Computed values

Compound  System  Functional  Remark  Result
OH-terminated amorphous InGaZnO₄ (6.9 OH nm⁻²)  band of the O-H stretch of hydrogen-bonded OH bonded to two Zn (one mode per cell) at the reacting site after the step O-H* + AlMe3 → O-AlMe2* + CH4, supercell cross-section 1.2 nm²  rev-vdW-DF2  not checked against measurements; one small patch, and a learned potential made the glass; the product may have lower forms  surface-normal component of the infrared intensity per cell 21 km/mol
hydroxylated α-Al₂O₃(0001) with a bridging OH density of 15.3 nm⁻²  band of the antisymmetric Al-O stretch of OH bonded to two Al (mixed with the bend of OH bonded to two Al; one mode per cell) at the reacting site before the step O-H* + (O)2HfCl2* → (O)3HfCl* + HCl (earlier: HfCl4 binds at O-H and loses Cl as HCl, then the grafted group loses Cl as HCl to another O-H), supercell cross-section 1.4 nm²  DFT-PBEsol  not checked against measurements; less sure, as it couples to atoms that were held  surface-normal component of the infrared intensity per cell 5.2 km/mol
bare Ge(100), with buckled dimers (p(2×2))  band of the skeletal bend at N bonded to two C and Ge (mixed with the Ge-N stretch of N bonded to two C and Ge; skeletal bend at Ge bonded to three Ge and N; one mode per cell) at the reacting site after the step Hf(NMe2)4 → Hf(NMe2)3* + NMe2*, 1.3 nm² cell  r2SCAN+rVV10  not checked against measurements; the product may have lower forms  surface-normal component of the infrared intensity per cell 1.5 km/mol
(101) surface of α-cristobalite SiO₂ with 4.9 Q³ silanols/nm²  band of the O-H stretch of OH bonded to Si (one mode per cell) at the reacting site after the step O-HfCl3* + H → O-HfCl2* + HCl (earlier: HfCl4 binds at O-H and loses Cl as HCl), supercell cross-section 1.6 nm²  DFT-PBEsol  not checked against measurements; the product may have lower forms  surface-normal component of the infrared intensity per cell 49 km/mol
adsorbate-free InP(110)  band of the P-Si stretch of Si bonded to three C and P (one mode per cell) at the reacting site after the step SiMe3(NMe2) → SiMe3* + NMe2*, supercell cross-section 1.5 nm²  DFT-PBEsol  not checked against measurements; the product may have lower forms  surface-normal component of the infrared intensity per cell 6.6 km/mol
OH/H-terminated AlN(101̄0) (one OH on each surface Al, one H on each surface N)  band of the O-H stretch of weakly hydrogen-bonded OH bonded to Al (3 modes per cell) at the reacting site before the step O-H* + SiMe3(NMe2) → O-SiMe3* + HNMe2, supercell cross-section 0.9 nm²  DFT-PBEsol  not checked against measurements; rough, from few k-points  infrared intensity per cell, sum of the two in-plane polarizations 520 km/mol
clean Si(001)-2×1, with its top two layers of Ge  band of the Ge-H stretch of GeH bonded to three Ge (one mode per cell) at the reacting site after the step AsH3(g) → AsH2* + H* (at the two atoms of one dimer (bare Ge and bare Ge)), 2.4 nm² cell  DFT-PBEsol  not checked against measurements; the product may have lower forms; rough, from few k-points  infrared intensity per cell, sum of the two in-plane polarizations 60 km/mol
bare Cu(111)  band of the bend of CH bonded to two C and Ru (mixed with the skeletal bend at CH bonded to two C and Cu; bend of CH bonded to two C and Cu; the 6th highest in wavenumber of 6 such; 6 modes per cell) at the reacting site after the step RuCp2 → Ru(C5H5)* + C5H5*, 0.9 nm² cell  DFT-PBEsol  not checked against measurements; the product may have lower forms  surface-normal component of the infrared intensity per cell 14 km/mol